Calculated properties

1. In5Ga3P6Sb2 (space group Fmm2), Sn substituting for In (next to 4 P), 1 in 10: DFT-HSE06 (remark: doubtful: it includes the strain energy of another functional's geometry) substitutional energy 1.42 eV
2. c-boron nitride, Hg_B, 1 in 27: PBEsol+D3(BJ) (remark: doubtful) M_tot per cell 0.498 μB, maximum local spin moment 0.073 μB